[DFT (PBEsol)] La-doped m-ZrO2 (P21/c), 6.25 cat% La, with 1.56% compensating O vacancies, lattice-matched to the polar phase's (001) plane under +1% biaxial strain, own minimum-energy orientation, cation disorder from a single Zr30La2O63 SQS (remark: not checked against measurements): relative energy (polar Pca2_1 film = 0) = -26.9 meV per formula unit
[HSE06 on r2SCAN geometries] a-In–Ga–Zn–O with cation ratio In:Ga:Zn = 3:1:1, In atom (with a share of the trapped electrons; neighbours O at 2.15, 2.18, 2.23, 2.53 and 2.65 Å; nearest metal Zn at 3.13 Å; 1.75 Å from the defect) at an O vacancy (charge 0; the missing O was bonded to 2 In and 2 Zn; nearest metals In at 1.6 Å, In at 1.8 Å, Zn at 2.3 Å, Zn at 2.5 Å and Zn at 3.2 Å) (remark: such values missed their lab check, which had only other elements; a learned potential made the glass; includes a lasting rearrangement of the glass): C_Q(¹¹⁵In) = -214 MHz, quadrupolar asymmetry parameter η_Q = 0.06
[r2SCAN ΔSCF on r2SCAN+rVV10 geometries] bare (0001)-oriented ruthenium surface, Si atom (bonded to C and 3 Cl) of intact adsorbed SiMeCl3, adsorption density 0.99 nm⁻² (remark: not checked against measurements; at best metastable, as a reacted form is lower): core-level Si 2p3/2 binding-energy shift (relative to Si bonded to C and 3 Cl in gaseous SiMeCl3, after adding the adsorbate-free surface's work function) = -1.21 eV, initial-state part of the Si 2p3/2 shift (relative to Si bonded to C and 3 Cl in gaseous SiMeCl3, after adding the adsorbate-free surface's work function) = 1.33 eV, final-state (screening) part of the Si 2p3/2 shift (relative to Si bonded to C and 3 Cl in gaseous SiMeCl3, after adding the adsorbate-free surface's work function) = -2.54 eV
[r2SCAN with a full core hole] a-In–Ga–Zn–O with cation ratio In:Ga:Zn = 1:4:1, O atom (of a hydroxyl; neighbours Zn at 2.01 Å (which has 4 O), Ga at 2.01 Å (5 O); H at 0.966 Å; 0.97 Å from the defect) at interstitial H (charge +1; as a hydroxyl; nearest metals Ga at 2.4 Å, Ga at 2.4 Å, Zn at 2.4 Å, Ga at 2.8 Å and Zn at 3.1 Å), broadening = 1 eV, energy calibrated to expt. ZnO peak (remark: such values missed their lab check; a learned potential made the glass): O K-edge absorption onset at a cross section of 0.25 Mb = 533.53 eV, intensity-weighted mean energy of the O K-edge absorption (528–548 eV) = 539.52 eV, O K-edge XANES peak energy (peak 1 of 3) = 535.6 eV, energy of the 2nd of 3 maxima in the oxygen K-edge X-ray absorption spectrum = 538.9 eV, energy of the 3rd of 3 peaks in the O K-edge XAS spectrum = 543.0 eV
[rev-vdW-DF2] CHCHCCH* + O* -> CHCCHC* + OH* on Rh (100) (remark: not checked against measurements): ΔE_rxn (species adsorbed separately) = 0.07 eV
[harmonic transition-state theory on RPBE//rev-vdW-DF2] the reaction SiH4* + Cl* → SiH3* + HCl* on Ru/Si-terminated CsCl-type RuSi(110) precovered with 7.2 Cl per nm², 0.97 nm² cell (remark: an adsorbed state may be short-lived; the surface itself rearranges; the layer rearranges into a higher form than its reference, and a lower one may exist): base-10 logarithm of the per-site reverse rate constant in s⁻¹ at 300 °C and unit coverages = 3.6
[HSE06 on r2SCAN geometries] amorphous Ga-Zn mixed oxide with a molar Ga-to-Zn ratio of 2:1, Zn atom (bonded to 4 O; 3.11 Å from the defect) at interstitial H (charge -1; as H on metal; nearest metals Ga at 1.6 Å, Zn at 2.5 Å, Zn at 3.0 Å, Zn at 3.1 Å and Zn at 3.2 Å) (remark: such values missed their lab check; a learned potential made the glass; usually not the lowest form at this charge; the sign means little, as η is near 1): ⁶⁷Zn C_Q = -19.5 MHz
[RPBE//rev-vdW-DF2] reaction Al(N(CH3)2)3* → Al(N(CH3)2)2* + N(CH3)2* on Al-terminated RuAl(100) precovered with 2.5 (Cp) per nm², slab area 1.61 × 10⁻¹⁴ cm² per cell (remark: it binds differently on the clean surface; the top lies below the separated reactants or products): transition-state energy relative to that on the clean surface, both referenced to the gas phase = 2.73 eV
[binary-encounter-Bethe (BEB) theory on G0W0 levels//ωB97X-D3(BJ)] gaseous Si(NMe2)3, name: tris(dimethylamido)silicon (remark: not checked against measurements): σ_ion (total, electron impact, 8 eV) = 0.275 Å², σ_ion (total, electron impact, 10 eV) = 1.24 Å², σ_ion (total, electron impact, 12 eV) = 2.49 Å², σ_ion (total, electron impact, 15 eV) = 5.22 Å², σ_ion (total, electron impact, 20 eV) = 11.7 Å², σ_ion (total, electron impact, 30 eV) = 21.1 Å²
[LAK on r2SCAN geometries] amorphous In-Zn mixed oxide with a molar In-to-Zn ratio of 5:1, O atom (of a hydroxyl; neighbours Zn at 2.17 Å (which has 5 O), In at 2.19 Å (5 O), In at 2.34 Å (6 O); H at 0.969 Å; 0.97 Å from the defect) at interstitial H (charge +1; as a hydroxyl; nearest metals Zn at 2.5 Å, In at 2.6 Å, In at 2.6 Å, In at 3.0 Å and Zn at 3.2 Å) (remark: such values missed their lab check; a learned potential made the glass): ¹⁷O quadrupole coupling C_Q (eQV_zz/h) = -6.60 MHz, quadrupolar asymmetry parameter η_Q = 0.24
[HSE06 ΔSCF on r2SCAN+rVV10 geometries] bare α-Al2O3(0001), surface O atom (bonded to Al, and to W of the adsorbate; 0.5 Å above the adsorbate-free surface's top heavy atom) beside the adsorbed product of the step WF5* → WF4* + F* (earlier: WF6 dissociates at its bond to F), coverage 0.73 per nm² (remark: its lab check passed, but had no case like this; the product may have lower forms; less sure, as electrons probably drifted into a level that the hole pulls down): O 1s binding energy (referenced to the vacuum level of the adsorbate-free surface, calibrated to one measured line) = 537.56 eV, O 1s chemical shift referenced to the substrate's own O 1s line = 2.33 eV
[r2SCAN+rVV10] hydroxylated monoclinic HfO2(-111) with terminal and bridging OH densities of 2.3 and 2.3 nm⁻² respectively, band of the Hf-F stretch of F bonded to Hf and Mo (mixed with the skeletal bend at Mo bonded to five F and two O; Hf-O stretch of OH bonded to two Hf; the lower in wavenumber of 2 such; one mode per cell) at the reacting site before the step O-MoF5* + H2O → O-MoF4(OH)* + HF (earlier: MoF6 binds at O-H and loses F as HF), computational cell 1.3 nm² in area (remark: such values missed their lab check in r2SCAN+rVV10; other bonds also changed, which the equation doesn't show; less sure, as it couples to atoms that were held): wave number (harmonic) = 416 cm⁻¹, harmonic frequency with H replaced by D = 417 cm⁻¹
[DFT (PBEsol)] Se at the Σ5 (210)[001] symmetric tilt grain boundary in bcc Mo, one solute atom per 0.89 nm² (remark: only its sign in r2SCAN was checked against measurements): Rice-Wang change in work of separation per solute atom, solute left in its as-cleaved position (negative if embrittling) = -2.43 eV
[HSE06-D3(BJ)//r2SCAN+rVV10 with a ωB97M-V cluster correction] Si0.5Ge0.5(100), with OH on each dimer's Si and H on its Ge, on alternate sides of the row, etch step (*Ge)(*GeH)(*Si)Si(OH) + HF(g) + HF(g) → (*Ge)(*Si)SiF(OH) + *GeH2 + HF(g) (HF breaking the Si-Ge dimer bond, with a second HF as the proton's relay), at the Si that starts bonded to O at 1.66, Si at 2.36, Ge at 2.40 and Ge at 2.46 Å, whose 2.46 Å bond breaks, 1.22 nm² cell (remark: r2SCAN+rVV10 missed its lab check on barriers; a higher saddle may lie on the way; one random arrangement of the alloy): E_a (from the adsorbed state) = 1.82 eV
[DFT (r2SCAN)] Ni2Si [#62], vacancy-assisted platinum migration, Ni-substitutional, in a pair with V_Ni, axes chosen so that c > a > b: Bader charge on Pt at the saddle point = -1.64 e, Pt magnetic moment at the saddle point = 0 μ_B, transition-state relaxation volume = 5.7 Å^3, closest Pt-Si contact in the saddle-point configuration = 2.32 angstrom, closest Pt-Ni contact in the saddle-point configuration = 2.62 angstrom
[transition-state theory on RPBE//r2SCAN+rVV10] clean bixbyite In2O3(111) surface, etch step *OH + *OH → *O + H2O(g) (H2O forming from OH and a neighbouring OH; once the site has reacted with 2 HCl), simulation box with 1.78 nm² in-plane area (remark: not checked against measurements; the initial surface may have a lower form; the products lie above the transition state): lg(k/s⁻¹) for surmounting the energy barrier at 25 °C = -8.8, lg(k/s⁻¹) for surmounting the energy barrier at 250 °C = 0.6, lg(k/s⁻¹) for surmounting the energy barrier at 600 °C = 5.5
[G0W0@ωB97X-D3(BJ)//ωB97X-D3(BJ)] gaseous Nb(NtBu)Br2, name: dibromo(tert-butylimido)niobium (remark: not checked against measurements): binding energy of occupied level 13, counted from the highest, with levels of like energy grouped = 14.3 eV, binding energy of occupied level 14, counted from the highest, with levels of like energy grouped = 15.6 eV, binding energy of occupied level 15, counted from the highest, with levels of like energy grouped = 15.8 eV, binding energy of occupied level 16, counted from the highest, with levels of like energy grouped = 18.0 eV, binding energy of occupied level 17, counted from the highest, with levels of like energy grouped = 22.7 eV, binding energy of occupied level 18, counted from the highest, with levels of like energy grouped = 23.1 eV
[hybrid DFT (HSE06)] V_O + 2 F near the m-HfO2(001)/a-SiO2 interface, 0.6 Å into the a-SiO2 from interface 1 (remark: one site in one model; this method missed its lab check): isotropic HFCC (17O) of the atom with the largest spin population, charge state +1 = -66.1 MHz
[r2SCAN+rVV10] one C atom on free-standing monolayer 1H-WSe2 with one Se vacancy in the upper face, where it lands from above: calculated electronic bandgap at the Gamma point (periodic sheet, 80 atoms) = 0.90 eV
[optB88-vdW on rev-vdW-DF2 geometries] bare (110)-oriented tungsten surface, ordered monolayer of the carboxylic acid C13H23F3O2 (R-COOH → RCOO* + ½ H2, R = 12,12,12-trifluorododecyl), molecular coverage 3.54 nm⁻², 1 per periodic cell (remark: not checked against measurements; a carboxylate has bent over, and binds through its carbon too): grafting energy per molecule from the vapour onto the ungrafted surface (favourable when negative) = -3.71 eV
[HSE06 on r2SCAN geometries] amorphous In-Zn mixed oxide with a molar In-to-Zn ratio of 2:1, O atom (bonded to 2 In and 1 Zn; to 2 In and 2 Zn without the defect; 2.56 Å from the defect) at an O vacancy (charge +2; the missing O was bonded to 2 In and 1 Zn; nearest metals In at 2.1 Å, Zn at 2.4 Å, In at 3.0 Å, Zn at 3.0 Å and In at 3.2 Å) (remark: such values missed their lab check; a learned potential made the glass; includes a lasting rearrangement of the glass): ¹⁷O quadrupole coupling C_Q (eQV_zz/h) = 5.79 MHz
[PBEsol ΔSCF on r2SCAN+rVV10 geometries] bare AlN(10-10), N atom (bonded to 2 C and Hf) of adsorbed HfCp(NMe2)3 (with a ligand detached from its metal), coverage 0.59 per nm² (remark: not checked against measurements; partly dissociated, with a bond stretched by over 18%; at best metastable, as a reacted form is lower): N 1s core-level shift (CLS) vs. N bonded to 2 C and Hf in gas-phase CpHf(NMe2)3, averaged over 3 such atoms = 0.18 eV
[hybrid DFT (HSE06)] C on Ga's site with added H near the interface of Al2O3 on GaN(0001), at a depth of 1.3 Å in GaN, measured from interface 1 between its Ga face (0001) and Al2O3 (remark: one site in one model; the passivant doesn't stay bonded at the defect; not checked against measurements): binding energy with respect to atomic H (positive = exothermic binding), q = +1 → +1 = 2.54 eV
[binary-encounter-Bethe (BEB) theory on G0W0 levels//ωB97X-D3(BJ)] gaseous SO(OH), name: hydroxooxosulfur (remark: not checked against measurements): σ_ion (total, electron impact, 10 eV) = 0.0488 Å², σ_ion (total, electron impact, 12 eV) = 0.178 Å², σ_ion (total, electron impact, 15 eV) = 0.623 Å², σ_ion (total, electron impact, 20 eV) = 1.85 Å², σ_ion (total, electron impact, 30 eV) = 3.89 Å², σ_ion (total, electron impact, 50 eV) = 5.84 Å²